* free-standing (001) slab of polar orthorhombic (Pca21) Hf0.5Zr0.5O2 with 6 cation layers, polar axis c, Hf and Zr in alternate planes, 1×2 cell, with 2 × (OH⁻ added on the positive face and H⁺ added on the negative face), doped with 1 Y for Hf and 1 interstitial H per 53 Å² cell, dopants in the middle layers: r2SCAN+rVV10 (remark: not checked against measurements; sensitive to the arrangement of H; the k-mesh can miss a band edge) IP of the P+ surface 7.07 eV, IP on the negative side of the polarization 5.90 eV, EA of the positively polarized surface 3.17 eV, χ (P⁻ surface) 2.00 eV, calculated energy gap (counting any surface states) 3.9 eV
* C (Fd-3m), Mg on C's site next to a vacancy of C, charge -2, spin 1, about D3d symmetry, nucleus: C with 4 C at 1.50 to 1.55 Å, 1.5 Å from the atom with the most spin, mean of 12 alike: DD-PBE0 on HSE06 geometries A_iso(¹³C) -3.26 MHz, ¹³C anisotropic hyperfine parameter b (A∥ = a + 2b) 0.68 MHz, Voronoi spin population of the atom 0.005 electrons
* 3C-carborundum, vanadium on the Si site, 3C polytype, charge 0, spin 1/2, about D2d symmetry, nucleus: Si with 4 C at 1.88 to 1.89 Å, 3.09 Å from the atom with the most spin, mean of 4 alike: PBEsol on HSE06 geometries (remark: not a gapped ground state in this method; the isotropic part lacks core polarization) isotropic hyperfine constant a(²⁹Si) -0.31 MHz, axial component b of the ²⁹Si hyperfine tensor (A∥ = a + 2b) -0.22 MHz
* near-interfacial O_i defect in an a-HfO2/a-Al2O3 stack, distance to interface 1 = 5.5 Å, in a-Al2O3, local coordination 1 Al + 1 O at q = +1, 3 Al at q = -2: HSE06 hybrid DFT (remark: one site in one model; a metastable level; not converged with the cell's size; this method missed its lab check) ε(-1/-2) − E_VBM, a-HfO2 1.67 eV, EC − Et (-1/-2, a-HfO2) 3.88 eV, ε(-1/-2) − E_VBM, a-Al2O3 1.61 eV, EC − Et (-1/-2, a-Al2O3) 3.82 eV
* O vacancy next to 2 substitutional La on 2 Hf sites near the amorphous SiO2/monoclinic HfO2(001) interface, located in the monoclinic-phase HfO2, 0.2 Å off interface #1: HSE06 hybrid DFT (remark: one site in one model; the defect moves or rebonds away from this site) net spin moment of the cell at charge 0 0.00 μ_B
* hexagonal cadmium(II) selenide, Ni on the Cd site, chemical potentials referenced to the elemental phases: rev-vdW-DF2 with HSE06 band edges (remark: not checked against measurements) defect formation energy at mid-gap 1.58 eV, favored charge state for the Fermi level at the gap center 0.00 e
* θ-aluminum(III) oxide (C2/m), Mg–Hf complex (Mg(Al)–Hf(Al)), charge +1, spin 1/2, on the Al site with 6 O at a mean 1.93 Å and the Al site with 6 O at a mean 1.93 Å, about C1 symmetry, nucleus: O with 3 Al at 1.76 to 1.89 Å, 2.93 Å from the atom with the most spin: DD-PBE0 on HSE06 geometries (remark: HSE06, which gave the structure, may spread the hole too far) ¹⁷O isotropic hyperfine coupling constant -5.81 MHz, uniaxial hyperfine constant b of the oxygen-17 nucleus (A∥ = a + 2b) -5.02 MHz, quadrupolar coupling constant χ of oxygen-17 2.61 MHz, Voronoi spin population of the atom 0.026 electrons
* RuO2/o-Hf0.5Zr0.5O2/RuO2 stack in short circuit ((001)-oriented Pca2_1 film, O-terminated (100) electrodes), 8 cation planes thick, ordered alloy, rutile RuO2 strained to fit the film, abrupt single-domain model, polarization counted from cubic fluorite, with 1/2 O removed for each outermost cation at its top interface, polarized away from the top interface: LDA on r2SCAN+rVV10 geometries (remark: not checked against measurements; sensitive to spin) electric field in the film perpendicular to the interfaces (positive in the polarisation direction) -2.1 MV/cm
* gas-phase ligand metathesis Zr(N(CH3)2)4 + Al(CH3)3 → Zr(N(CH3)2)3(CH3) + Al(N(CH3)2)(CH3)2: PW6B95-D3(BJ)//ωB97X-D3(BJ) (remark: not checked against measurements) ΔHr(T = 298 K) 4.3 kJ mol⁻¹
* amorphous Al2O3 layer between (001)-oriented TaN electrodes with an additional 4.8 oxygen atoms per square nanometre, Ta on Al's site (2.4 Å into the amorphous Al2O3 from the electrode's outer plane; nearest its centre are Ta at 0.0 Å, O at 1.9 Å and O at 1.9 Å) in a stack: PBEsol on r2SCAN geometries (remark: atoms' shifts narrowly missed their lab check; one small model of the interface; the stack has a lower, rebuilt form) defect-induced initial-state Al 2p core-level shift for one atom 3.1 Å from the defect center -0.11 eV, change in Ta 4f binding energy on introducing the defect (initial-state model, single atom, lower in value of 2 kinds of site 3.2 Å from the defect centre) -0.29 eV, initial-state Ta 4f core-level shift (CLS) in binding energy due to the defect for a single atom at 3.2 Å from its centre (higher in value of 2 inequivalent sites there) -0.15 eV, defect-induced initial-state Al 2p core-level shift for one atom 3.3 Å from the defect center 0.06 eV, defect-induced initial-state O 1s core-level shift for one atom 3.3 Å from the defect center 0.39 eV, defect-induced initial-state O 1s core-level shift for one atom 3.4 Å from the defect center -0.37 eV
* interstitial Rh atom in densified a-SiO2, q = 0, cell-to-cell mean: r2SCAN meta-GGA (remark: the glass is a bond-switching model) Bader charge of Rh in the initial state of the migration 0.04 e, total magnetic moment in the initial state of migration 1 μ_B, Rh nearest-neighbor distance before migration 1.97 Å, strain energy of the glass in the initial state of migration 5.09 eV
* O-precovered Ru(0001) (0.25 ML, hcp sites, 2×2), O atom (bonded to S) of intact adsorbed SO2, coverage = 0.99/nm2: r2SCAN on r2SCAN+rVV10 geometries Bader charge on O in the ground state -1.20 e, Bader charge on O in the core-hole state, including the charge of the hole -0.76 e, ΔN_Bader of the adsorbate (core-hole state minus ground state, overestimates charge transfer) 0.80
* the transition state in the aqueous cleavage of the Ge-H bond of Ge(GeH3)3-H (a cluster model of germanium) by water (helped by H3PO4), 3 further explicit waters, etchant at 1 mol/L, direct path with no adduct; at this point: Ge-O forms, Ge-H breaks and 3 H transfers: B3LYP-D4/C-PCM Ge–H distance to the leaving group 1.805 Å, imaginary-mode frequency νi (magnitude) 712 cm-1, internuclear distance of the nascent Ge–O bond 2.404 Å, ∠(forming bond, bond to LG) 176 deg
* individual Bi atom on the (111) surface of Pd: transition-state theory on RPBE with PBEsol's prefactor (remark: the same calculation in r2SCAN+rVV10 missed its lab check on barriers; the slab's magnetism may be an artefact; only a scale, as the barrier is under 3 kT) k_hop per path along the easiest direction (T = 250 °C) 1.5e+11 s⁻¹, k_hop per path along the easiest direction (T = 400 °C) 2.5e+11 s⁻¹
* (110)-oriented ZnF2 surface, reaction Zn(dmae)* + F* + Hdmae(g) → Zn(dmae)2* + HF(g) (dmae = 2-dimethylaminoethoxide) at a top Zn atom (originally bonded to 5 F), cell area 1.65 nm²: HSE06-D3(BJ)//r2SCAN+rVV10 (remark: not checked against measurements; a state may be metastable) reaction energy for uptake of the ligand -0.51 eV
* nickel disilicide (Fm-3m), interstitial Re atom: r2SCAN meta-GGA (remark: not checked against measurements) solution energy of Re relative to bulk Re 1.13 eV
* a-SiO2 terminated by OH at an areal density of 4.1 nm⁻², band of the O-H stretch of weakly hydrogen-bonded OH bonded to Si (one mode per cell) at the reacting site before the step O-H* + (O)2Hf(C5H5)(NMe2)* → (O)3Hf(C5H5)* + HNMe2 (earlier: HfCp(NMe2)3 binds at O-H and loses NMe2 as HNMe2, then the grafted group loses NMe2 as HNMe2 to another O-H), simulation cell of 1.5 nm²: DFT (PBEsol) (remark: such values missed their lab check in r2SCAN+rVV10; one small patch, and a learned potential made the glass) ν̃_harm 3632 cm-1
* amorphous gallium zinc oxide with an atomic Ga:Zn ratio of 1:1, O atom (bonded to 3 Ga at 1.84 to 1.93 Å), pristine, quenched model 4: r2SCAN with semicore states (remark: such values missed their lab check; a learned potential made the glass) electric quadrupole coupling constant C_Q of the O-17 nucleus 6.07 MHz
* individual Ta atom on the (100) surface of Pt: transition-state theory on PBEsol with r2SCAN+rVV10's prefactor (remark: the same calculation in r2SCAN+rVV10 missed its lab check on barriers; the adatom is metastable, as it's lower once it enters or rearranges the surface) k_hop per path along the easiest direction (T = 25 °C) 1.4e-23 s⁻¹, k_hop per path along the easiest direction (T = 100 °C) 1.7e-16 s⁻¹, k_hop per path along the easiest direction (T = 250 °C) 2.1e-08 s⁻¹, k_hop per path along the easiest direction (T = 400 °C) 0.00064 s⁻¹
* amorphous In-Ga oxide (In:Ga = 1:5), Ga atom (bonded to 3 O and 1 H; to 4 O without the defect; 1.52 Å from the defect) at an O vacancy holding one H (charge +1; as H on metal; the missing O was bonded to 3 Ga; nearest metals Ga at 1.5 Å, Ga at 1.9 Å, Ga at 3.4 Å, Ga at 3.6 Å and Ga at 3.6 Å): r2SCAN meta-GGA (remark: not checked against measurements; a learned potential made the glass; includes a lasting rearrangement of the glass; without the cell's charged background, about 0.2 eV higher per unit of positive charge; with the core hole its sign may differ) initial-state Ga 1s core-level binding energy shift relative to the Ga average in the defect-free film 0.26 eV, defect-induced initial-state shift in the Ga 1s binding energy of the same atom 0.23 eV
* monoclinic (P21/c) HfO2 with Y on 3.12% of the cation sites and P on 3.12% of the cation sites, stress-free, one quasi-random Hf30YPO64 cell: r2SCAN+rVV10 (remark: not checked against measurements) shortest edge length of the pseudo-cubic unit cell 5.116 Å, intermediate pseudocubic lattice constant 5.157 Å, largest of the three pseudocubic cell lengths 5.337 Å
* first intermediate along the aqueous HF2⁻-mediated breaking of the Si-Si bond in SiH(SiH3)2-SiH3 (model cluster for silicon), 2 further explicit waters, etchant at 1 mol/L, associative path; at this point: adduct: ωB97M-V/SMD//B3LYP-D4 WBI of the Si–Si bond to the leaving group 0.80, IAO charge on the central Si atom 0.35 e, partial charge on the leaving silicon from intrinsic atomic orbital analysis 0.18 e, bond order (Wiberg) of the new Si–F linkage 0.26
* CuAu-I ordered InGaAs2, Sn–C complex (Sn(In)–C(As)), net charge 0 e, In/Ga ordering on alternate (001) planes, unlike the near-random real alloy: r2SCAN meta-GGA mean Bader charge on 2 Ga atoms at 2.7 Å from the defect centre 0.82 e, net Bader charge of one indium atom located 2.8 Å from the centre of the defect 0.81 e, net Bader charge of one arsenic atom located 3.2 Å from the centre of the defect -0.69 e, mean Bader charge on 2 As atoms at 3.3 Å from the defect centre -0.69 e, mean Bader charge on 2 As atoms at 4.1 Å from the defect centre -0.70 e, mean Bader charge on 2 As atoms at 4.2 Å from the defect centre -0.70 e
* cobalt disilicide (Fm-3m), Zn diffusing by the vacancy mechanism, at a Si lattice site with a paired Si vacancy, rich limits bounded by the pure elements or by spontaneously forming vacancies, no competing compounds included: r2SCAN meta-GGA (remark: this method missed its lab check; a structure wasn't relaxed in its final electronic state; an upper bound; diffusion in real samples may be far faster) diffusion activation energy at the equilibrium vacancy concentration under Co-rich conditions 3.04 eV, diffusion activation energy at the equilibrium vacancy concentration under Si-rich conditions 3.66 eV
* monoclinic zirconium(IV) oxide, Sc–Cl complex (Sc(Zr)–Cl(O)), charge -1, spin 1/2, on the O site with 3 Zr at a mean 2.09 Å, about C1 symmetry, nucleus: Zr with 7 O at 2.05 to 2.30 Å, 3.29 Å from the atom with the most spin: PBEsol on HSE06 geometries (remark: not checked against measurements) quadrupolar coupling constant of ⁹¹Zr -20.2 MHz
* non-crystalline In–Ga–Zn oxide with [In]:[Ga]:[Zn] = 4:1:1, O atom (bonded to 3 In; 3.35 Å from the defect) at an O vacancy with one H 4.1 Å away (charge -1; as H on metal; the missing O was bonded to 3 In and 1 Ga; the metals nearest to the vacant site are In at 1.6 Å, In at 1.7 Å, In at 2.5 Å, In at 3.3 Å and In at 3.4 Å): HSE06 on r2SCAN geometries (remark: such values missed their lab check; a learned potential made the glass; it may ionize in a larger cell; metals trap two of the electrons, and in HSE06 such forms are almost never as stable as charge +1) electric quadrupole coupling constant C_Q of the O-17 nucleus 5.56 MHz
* bond-breaking step BH3* → BH2* + hydrogen adatom on molybdenum (110) with a preadsorbed N(CH3)2 density of 2.7 nm⁻², A = 1.12 nm²: rev-vdW-DF2 stretched B-H bond length in the TS geometry (bond breaking) 1.79 Å, rigid-slab imaginary frequency at the first-order saddle point, given as a positive number 628 cm-1, net atomic Bader charges summed over the adsorbate in the transition state -0.93 e, zero-point energy contribution to the forward activation barrier -0.09 eV
* aqueous cleavage of the Si-Ge bond of Si(OH)2-Ge on an edge of a ten-atom cage cut from silicon and capped with H, as on a (100) face, with Si elsewhere (a cluster model of SiGe) by HF, microsolvated by 3 extra waters, 1 mol/L etchant, associative route: r2SCAN-D4/SMD//B3LYP-D4 (remark: this method missed its lab check; the change with temperature is unreliable; ωB97M-V's barriers for Ge and SiGe are far above those from measured etch rates) common logarithm of the transition-state theory (TST) rate per bond per second in 1 molar etchant at 80 °C 4.3
* bilayer of GaSe-type GaInSe2 (Se-Ga-In-Se from the bottom) midway between AbbA BaaB and AbbA CbbC stacking, stacking order: bottom → top, anions: uppercase: r2SCAN+rVV10 (remark: not checked against measurements) total energy relative to AbbA BaaB stacking 16.05 meV per unit cell, interlayer spacing d (between the facing atomic planes) 3.341 Å, electrostatic potential offset between vacuum plateaus (top minus bottom) -486.7 mV
* (2×2)-O/Ir(111), 0.25 ML in fcc hollow sites, band of the C-C stretch of CH bonded to two C and Ru (mixed with the bend of CH bonded to two C and Ru; C-C stretch of CH2 bonded to two C; the 3rd highest in wavenumber of 4 such; one mode per cell) at the reacting site after the step Ru(EtCp)2 → C14H17Ru* + H* (Ru(EtCp)2 dissociates at a C-H bond of an ethyl's CH3), simulation cell of 1.0 nm²: DFT (PBEsol) (remark: not checked against measurements; the product may have lower forms) integrated IR absorption intensity per cell, polarised along the surface normal 0.4 km/mol
* Hf0.5Zr0.5O2 + 12.5 at.% Ti (cation basis), orthorhombic Pbca, antipolar, epitaxially strained to the (001) plane of the polar phase at 0% biaxial strain, in its own lowest-energy orientation, single Hf14Zr14Ti4O64 SQS: DFT (PBEsol) (remark: not checked against measurements) calculated energy gap (counting any defect levels) 3.0 eV
* Mo interstitial in a-La2Si2O7, q = +4, cell-to-cell mean: r2SCAN+rVV10 on r2SCAN geometries (remark: not checked against measurements; a learned potential made the glass; a saddle is unconfirmed; a lower path may be missing) Em for migration 10 Å away from the lowest-energy site 5.96 eV